Crystal; Theory; Lattice constant a [Å]; Density ρ [g/cm^3]; Average nearest-neighbour interatomic distance [Å]; d_min(O–first shell) [Å]; Largest O–ligand distance in the first coordination shell [Å]; experimental value
cubic BaTiO₃; PBE; 4.027; 5.929; 2.180; 2.014; 2.014; a = 4.005 Å (cubic perovskite, above 120 C), density 6 g/cm³ (cubic perovskite)